DFT results

Crystal & Symmetry & System & Method & Remark & Result \\
\hline
amorphous HfO2 with 6.7×10¹⁴ OH/cm² & - & benzaldehyde adsorbed, 1.19 nm² supercell, gas pressure 10 Pa & transition-state theory on rev-vdW-DF2//r2SCAN+rVV10 & not checked against measurements; one patch of a glass that a learned potential made & log10 of the equilibrium site occupancy (fraction of sites) by the intact molecule at 250 °C, neglecting reactions -3.8 \\
AlN(0001) with 75% of the surface Al atoms bearing NH2 and 25% bearing NH3 & - & reaction N-H* + Mo(NtBu)2(NMe2)2 → N-Mo(NtBu)2(NMe2)* + HNMe2 (Mo(NtBu)2(NMe2)2 = bis(tert-butylimido)bis(dimethylamido)molybdenum), 1.00 nm² supercell & r2SCAN+rVV10 & the polar slab has an unscreened field & d_TS(H–N) of the bond formed in the reaction 1.21 Å; d_TS(Mo–N) of the bond formed in the reaction 2.54 Å; d_TS(N–H) of the bond cleaved in the reaction 1.39 Å; d_TS(Mo–N) of the bond cleaved in the reaction 2.19 Å; lower limit of the transition-state imaginary frequency 554 cm⁻¹; zero-point energy correction to the transition-state energy relative to the separated reactants 0.03 eV \\
gas-phase dissociative ionization e⁻ + HfMeF3 → HfF3⁺ + CH3 + 2 e⁻ & - & - & CCSD(T)//ωB97X-D3(BJ) & not checked against measurements & reaction threshold energy from thermochemistry at 0 K 11.44 eV \\
chlorine substituting for oxygen in amorphous indium gallium zinc oxide (In:Ga:Zn = 1:3:6) & - & mean over sites, E_F = E_CBM, vs. ½Cl2 and ½O2 & HSE06 (relaxed in HSE06) & a learned potential made the glass; not checked against measurements & E_f (q = +1) 1.89 eV \\
diamond cubic silicon & Fd-3m & substitutional carbon impurity complexed with a substitutional nitrogen impurity, charge 0, spin 1/2, about C3v symmetry, nucleus: Si with 4 Si at 2.35 to 2.36 Å, 4.03 Å from the atom with the most spin, mean of 3 alike & PBEsol on HSE06 geometries & sensitive to the k-mesh; the isotropic part lacks core polarization & isotropic hyperfine interaction with the ²⁹Si nucleus 1.98 MHz; axial component b of the ²⁹Si hyperfine tensor (A∥ = a + 2b) -0.87 MHz \\
TiN(111) with a mixed O/OH termination (O:OH = 2:1) filling all sites of the next N layer & - & surface O atom (bonded to 3 Ti, and to Al of the adsorbate; 0.1 Å above the adsorbate-free surface's top heavy atom) beside intact adsorbed AlMe2Cl, surface coverage 1.08 nm⁻² & r2SCAN ΔSCF on r2SCAN+rVV10 geometries & its lab check passed, but had no case like this; an idealized termination & O 1s core-electron binding energy (CEBE) from E_F on a scale anchored to one measured line 531.01 eV \\
gaseous InCl2(OSiMe3) & - & name: dichloro(trimethylsiloxo)indium & binary-encounter-Bethe (BEB) theory on Hartree-Fock orbitals with an ωB97M-V threshold & not checked against measurements & total electron-impact ionization cross section at 100 eV 21.7 Å²; total electron-impact ionization cross section at 200 eV 17.4 Å²; total electron-impact ionization cross section at 500 eV 10.4 Å²; total electron-impact ionization cross section at 1000 eV 6.32 Å² \\
Heusler InPd2Sc & Fm-3m & cell and coordinates from the r²SCAN meta-GGA & HSE06 + Boltzmann transport with a constant mean free path & the same calculation in r2SCAN missed its lab check; the lattice has imaginary phonons at 295 K in one or more functionals & Hall carrier density at 295 K from the absolute value of the average Hall coefficient 6.74 ×10²² cm⁻³; Hall mobility at 295 K divided by the mean free path in nm 0.937 cm²/(V s) \\
reduced-density amorphous InGaZnO4 (ρ = 5.24 g cm⁻³) & - & O atom (bonded to 3 In and 1 Zn; 3.10 Å from the defect) at an O vacancy holding one H (charge +1; as H on metal; the missing O was bonded to 1 In, 1 Ga and 1 Zn; nearest metals Ga at 1.5 Å, Zn at 2.4 Å, In at 3.3 Å, Zn at 3.4 Å and Zn at 3.4 Å) & r2SCAN & not checked against measurements; a learned potential made the glass; without the cell's charged background, about 0.2 eV higher per unit of positive charge; with the core hole its sign may differ & initial-state ΔBE(O 1s) vs. the O mean in the defect-free film 0.09 eV; initial-state oxygen 1s core-electron binding energy minus that of the same atom without the defect -0.14 eV \\
amorphous Al2O3 with 7.2×10¹⁴ OH/cm² & - & reaction [C5HF6O2]* + Mo(CO)6 → [C5HF6O2]Mo(CO)5* + CO at a full inhibitor layer of hexafluoroacetylacetone (enol) (bound by Hhfac + OH* → C5HO2F6* + H2O; 2.7 per nm²), less one molecule per cell,, 1.11 nm² supercell & r2SCAN+rVV10 & not checked against measurements; one patch of a glass that a learned potential made; the slab has a lower form & ΔE_TS (vs. separated reactants) 1.11 eV; activation barrier from the adsorbed state 1.72 eV; reaction energy from the separated reactants to the adsorbed products 1.03 eV; reaction energy from the separated reactants to the separated products 1.04 eV \\
chd (1,3-cyclohexadiene) adsorbed on Ir(111) & - & 1.61 nm² cell, chd: 1,3-cyclohexadiene & rev-vdW-DF2 & at best metastable in rev-vdW-DF2; a forced packing, past saturation & work function for an areal density of 4.3 adsorbates per nm² 3.82 eV; mean Bader charge per adsorbate at 4.3 per nm² -0.21 e; work function for an areal density of 5.6 adsorbates per nm² 3.82 eV; mean Bader charge per adsorbate at 5.6 per nm² -0.23 e \\
bare CoSi2(111), ending in a Si-Co-Si trilayer & - & N atom (bonded to 2 C and Zr) of intact adsorbed Zr(NEtMe)4, coverage 0.91 per nm² & r2SCAN ΔSCF on r2SCAN+rVV10 geometries & its lab check passed, but had no case like this; the hole is probably overscreened in this small cell & N 1s core-electron binding energy (CEBE) from E_F on a scale anchored to one measured line 397.93 eV \\